First-principles data

Ti2GaC MAX phase [P63/mmc], Si substituting for C, 12.5% Si / DFT-r2SCAN / N(E) within ~0.4 eV of E_F: 0.395 states/eV per atom
Ti3Co2Ni [C2/c] / MACE-MPA-0 (machine-learned potential) / heat of formation: -0.36 eV atom⁻¹
CdSn5S6 [C2/m] / DFT-r2SCAN / electron effective mass m*: 0.21 m₀
Sn2Ge2SeTe3 [Cm] / DFT (LDA) / mean atomic volume: 26.9 Å³/atom
Ba2YSnO6 [Fm-3m] / DFT-HSE06 / bulk modulus B_0: 132 GPa
Zn2VO4 [C2/m], (100)-oriented surface, 15.2 Å thin film / optB88-vdW (remark: doubtful: it includes the strain energy of another functional's geometry) / γ_surf: 0.82 J m-2
Ba2Au2Sn [Immm], (100)-oriented surface, 9.5 Å thin film / HSEsol / work function: 2.80 eV
In4SbTe3 [I4/mmm] / OFR2 / N(E) within ~0.4 eV of E_F: 0.356 states/eV per atom
BaZnCl4 [Pbcn] / vdW-DF2 / calculated direct band gap: 4.505 eV
TaNiSi [P-62m], As substituting for Si (next to 3 Ni and 6 Ta), 11.1% As / DFT-HSE06 / N(E) within ~0.4 eV of E_F: 0.453 states/eV per atom
LaYGeSe [R3m], (11-20)-oriented surface, 4.2 Å thin film / HSE12s / E_vac − E_VBM: 3.73 eV
SrGeF6 [R-3], Cu_i^{×}, simulation box of 32 atoms / DFT-HSE06 (remark: doubtful) / calculated maximum gap around the Fermi energy: 2.860 eV
PtCoO2 delafossite, Mo_Co, 1/7 substitution / DFT-r2SCAN / a: 2.859 Å / unit-cell edge length c: 17.94 Å / average bond length at the dopant site (6 nearest neighbors): 2.037 Å / relative variation of the volume per atom: 3.448 %
MgRh2In [Fm-3m], Ag_Mg, x_Ag = 12.5% / DFT (LDA) / N(E) within ~0.4 eV of E_F: 0.440 states/eV per atom
NaAg2TlSe2 [P-3m1], (11-20)-oriented surface, 6.7 Å thin film / HISS+SOC / calculated direct band gap: 1.710 eV
Ag2SnGeBr6 [R3], V_Ge^{×}, 40-atom supercell, referenced to the pure elements / BLYP / ΔE_f: 2.05 eV
Ag4TiSe4 [I-42m] / DFT-PBEsol / calculated maximum gap around the Fermi energy: 0.945 eV / calculated occupied-unoccupied gap: 0.945 eV
In4Se3S [Pm], isolated sheet, thickness 1 layer / N12 (remark: doubtful: it includes the strain energy of another functional's geometry) / heat of formation: -0.45 eV atom⁻¹
Ti3Pd5 [P4/mmm], Cr_Ti (next to 10 Pd and 4 Ti), 1/12 substitution / TM (remark: doubtful) / total magnetic moment per cell: 2.427 Bohr magnetons
IrCoNi2Al4 [I4mm], (100) surface, 6.0 Å film / DFT-HSE06 / work function: 4.93 eV
TiCoAl4 [Amm2], (010)-oriented surface, 3.9 Å thin film / DFT (LDA) / work function: 4.11 eV
Ac2Cu2O5 [C2/m], (001)-oriented surface, 9.8 Å thin film / DFT-PBEsol / N(E) within ~0.2 eV of E_F: 0.218 states/eV per atom
TaNb2Co9 [P4/mmm], V_Nb^{×}, 48-atom supercell, referenced to the pure elements / DFT-PBEsol / ΔE_f: 4.44 eV
Zr3Pd2Zn [P4mm], V_Pd^{×} (14-fold site), 24-atom supercell, referenced to the pure elements / PET-OMAD-S (machine-learned potential) / ΔE_f: 2.15 eV
Co2Pt2Ni5 [C2/m], (001)-oriented surface, 10.8 Å thin film / DFT-PBEsol / net magnetic moment μ: 0.89 μB per atom
InSiTe3 [P-31m] / HSE12s / calculated direct band gap: 1.304 eV
Co2Cu5 [C2/m] / PET-OMat-S (machine-learned potential) / mean atomic volume: 11.5 Å³/atom
CoSb2O3Br2 [P-1], isolated sheet, 2-layer stack / rVV10 (remark: not the ground state) / directionally averaged hole effective mass (harmonic mean): 1.911 m₀ / maximum site-projected spin moment: 2.423 Bohr magnetons
Sr2CdTeO6 [C2/m], (010)-oriented surface, 11.5 Å thin film / r²SCAN+D4 / E_vac − E_VBM: 6.31 eV
Rh2AuIn [P4/mmm] / PET-OMAD-S (machine-learned potential) / G_VRH: 52.43 GPa / Young's modulus (Voigt–Reuss–Hill average): 143.8 GPa / C11: 300.7 GPa / C12: 78.30 GPa / C13: 180.1 GPa / C33: 205.6 GPa
La4Bi3Te [I4/mmm], Fe_Bi (site 1 of 2), 1/12 substitution / DFT-r2SCAN / N(E) within ~0.4 eV of E_F: 0.327 states/eV per atom
K2MnH6 [Fm-3m], (110)-oriented surface, 5.7 Å thin film / DFT-HSE06 / γ_surf: 0.19 J m-2